{"compound": "Cu", "space_group": "Fm-3m, no. 225", "system": "Co_Cu + N_i defect complex, 108-site supercell, 3.12 Å apart, sharing 3 host neighbours, N beside 6 Cu", "method": "r2SCAN", "change in relaxation volume upon pair formation [Å³]": -0.2, "maximum host-atom displacement [Å]": 0.13, "q_Bader(Co) [e]": 0.21, "closest Co-Cu contact [Å]": 2.51, "displacement of Co from the ideal lattice site [Å]": 0.03, "q_Bader(N) [e]": -1.20}